Simulation summary

With r2SCAN+rVV10 shifted to the HSE06 gap, we obtain for Na2CaNpSe4 (P2/m, monoclinic) a RI (long-wavelength limit) of 2.33, an electronic dielectric constant of 5.44, a RI at 589 nm of 2.54, a zero-frequency electronic birefringence Δn(0) of 0.182, a birefringence Δn at 589 nm of 0.266 and a threshold energy for direct absorption of 1 per micrometer of 2.34 eV.